First-principles data

intermetallic V2FePt6 [No. 189], neutral Fe-on-vanadium antisite defect, 27-atom cell by PBEsol (remark: not the ground state) => average outward displacement of the defect's nearest neighbors 0.006 Å, maximum displacement of a host atom from its unrelaxed position 0.021 Å
Fr2NiCl6 (francium nickel chloride) [No. 225] by HISS+SOC => theoretical minimum vertical band gap 2.659 eV
intermetallic Pd12CuSn6 [No. 148], neutral N interstitial, 38-atom cell, from the pure elements by PBEsol => formation enthalpy 2.35 eV
KBiSSe [No. 160] by PBEsol => ΔEf -0.81 eV per atom